Computed values

Q: What does DFT (r2SCAN) give for Sc2InAlN4 [R-3m] (+1.5% biaxial strain in the (0001) plane, other dimensions held)?
A: The nearest-neighbor distance averaged over all atoms is 2.223 Å, the shortest N–neighbor distance in the first coordination shell is 2.165 Å and the maximum first-shell bond length around nitrogen is 2.312 Å.

Task: estimate the DFT (PBEsol) result for TlSbF6 [C2/m] (under biaxial strain of +1% in the (001) plane, other dimensions fixed).
Answer: nearest-neighbor distance averaged over all atoms 2.023 Å, shortest Sb–neighbor distance in the first coordination shell 1.906 Å and maximum first-shell bond length around antimony 1.911 Å

Task: estimate the DFT (r2SCAN) result for hcp Ag [P63/mmc] (+2.25% shear strain between [11-20] and [0001]).
Answer: nearest-neighbor distance averaged over all atoms 2.886 Å, shortest Ag–neighbor distance in the first coordination shell 2.886 Å and maximum first-shell bond length around silver 2.948 Å

Task: estimate the hybrid DFT (HSE06) result for Al4AsBi3 [Pmm2] (on the lattice of Al4AsSb3).
Answer: nearest-neighbor distance averaged over all atoms 2.560 Å and average of the 4 shortest interatomic distances from the Bi site 2.673 Å

Q: What does DFT (r2SCAN) give for VTa2N3 [R32] (on the lattice of VW2N3)?
A: The nearest-neighbor distance averaged over all atoms is 2.135 Å and the average of the 6 shortest interatomic distances from the Ta site is 2.146 Å.

Q: What does DFT (r2SCAN) give for Bi4Sc7Zr [I-42m] (cell parameters taken from ZrSc7Sb4)?
A: The nearest-neighbor distance averaged over all atoms is 2.957 Å and the average of the 9 shortest interatomic distances from the Bi site is 3.030 Å.

Q: What does DFT (r2SCAN) give for Au2MgZn [P4/mmm] (on the lattice of Au2AgZn)?
A: The nearest-neighbor distance averaged over all atoms is 2.782 Å and the average of the 12 shortest interatomic distances from the Mg site is 2.903 Å.

Q: What does hybrid DFT (HSE06) give for Ga2In5P5As2 [R3m] (under biaxial strain of +1.5% in the (0001) plane, other dimensions fixed)?
A: The nearest-neighbor distance averaged over all atoms is 2.509 Å, the shortest As–neighbor distance in the first coordination shell is 2.541 Å and the maximum first-shell bond length around arsenic is 2.660 Å.